Calculated properties

r²SCAN+rVV10 run on wurtzite GaN with B on 16.7% of the cation sites, (0001) film at +1% biaxial strain, one quasi-random Ga40B8N48 cell, single domain (remark: linear only in small strains; functionals disagree widely) finished: e33^clamped-ion = -0.84 C/m², ion-relaxation contribution to e33 = -0.28 C/m²
r²SCAN+rVV10 run on AlN (wurtzite), Ga content 16.7% of cation sites, stress-free, Al40Ga8N48 SQS supercell, one configuration, monodomain finished: e33^clamped-ion = -0.52 C/m², ion-relaxation contribution to e33 = 1.86 C/m², clamped-ion elastic stiffness constant c33 = 476 GPa
r²SCAN+rVV10 run on polar orthorhombic (Pca21) HfO2 with Be on 3.12% of the cation sites and compensating vacancies on 1.56% of the O sites, stress-free, one quasi-random Hf31BeO63 cell, single domain, axis 1 the long one and 3 along the polarization as counted from fluorite finished: e33^clamped-ion = 0.59 C/m², ion-relaxation contribution to e33 = -2.22 C/m², clamped-ion elastic stiffness constant c33 = 450 GPa
r²SCAN+rVV10 run on AlN (wurtzite), Yb content 25% of cation sites, stress-free, Al36Yb12N48 SQS supercell, one configuration, monodomain finished: e33^clamped-ion = -0.48 C/m², ion-relaxation contribution to e33 = 2.50 C/m², clamped-ion elastic stiffness constant c33 = 391 GPa